Calculated properties

Compound	Space group	Functional	Bulk modulus B [GPa]
CdMgSe3Zn	P6_3mc	DFT (PBEsol)	53
ordered CdS0.8Se0.2	I-4	DFT (PBEsol)	59